Calculated properties

## clean ruthenium (0001) surface, reaction [C7H18NSi]* + Ru(EtCp)2 → EtCp* + [C7H18NSi]Ru(EtCp)* (Ru(EtCp)2 = bis(ethylcyclopentadienyl)ruthenium) at a full inhibitor layer of (diethylamino)trimethylsilane (bound by SiMe3(NEt2) → SiC7H18N* + ½ H2; 1.9 per nm²), 1.57 nm² cell
rev-vdW-DF2//r²SCAN+rVV10 results
remark: not checked against measurements; from a constrained structure, not a true saddle
transition-state energy (relative to the separated reactants): 4.71 eV
activation barrier (from the adsorbed state): 5.26 eV

## clean cobalt (0001) surface, reaction C4H10O3P* → C4H10O2P* + O* at a full inhibitor layer of butylphosphonic acid (bound by BuPO3H2 → PC4H10O3* + ½ H2; 5.4 per nm²), 1.47 nm² cell
r²SCAN+rVV10 results
P-O distance at the transition state (a bond that the reaction breaks): 1.95 Å
lower bound on the transition state's imaginary frequency: 244 cm-1
zero-point correction to the activation barrier: -0.06 eV

## aminated monoclinic HfO2(001), with 3.8 bridging NH2 and 3.8 bridging OH per nm², reaction MoF6 → MoF5* + F*, 1.06 nm² cell, gas at 10 Pa
transition-state theory on HSE06-D3(BJ)//r²SCAN+rVV10 results
remark: r2SCAN+rVV10 missed its lab check on sticking probabilities; includes a surface proton's move; other bonds change too; the slab has a lower form
Arrhenius activation energy of the reaction from the adsorbed state (250 °C): 0.26 eV
log10 of the rate constant of the reaction from the adsorbed state in s⁻¹ (250 °C): 10.2
log10 of the forward rate per site in s⁻¹, ignoring the reverse reaction (250 °C): 4.2

## bare Mo(110), reaction AlCl3 → AlCl* + Cl* + Cl* at a full inhibitor layer of butanethiol (bound by BuSH → C4H9S* + ½ H2; 5.9 per nm²), 1.54 nm² cell
r²SCAN+rVV10 results
remark: not checked against measurements; from a constrained structure, not a true saddle; the inhibitors move aside, over an unknown barrier; the top may be a constrained point on the way into the layer
transition-state energy (relative to the separated reactants): 1.58 eV